Calculated properties

With SevenNet-0 (machine-learned potential), we obtain for ZnLiF3 (space group Pnma) a formation energy of -2.52 eV/atom.